Ti5MoSn3 in #193 by DFT-r2SCAN → shear modulus 55 GPa, Young's modulus E 144 GPa